{"compound": "NaOH·2H₂O", "space_group": "Pmm2", "method": "r2SCAN+rVV10, averaged at 300 K", "mean hole mass [mₑ]": 2.97}
{"compound": "Sr(OH)₂·H₂O", "space_group": "Cm", "method": "r2SCAN+rVV10, averaged at 300 K", "mean hole mass [mₑ]": 6.98}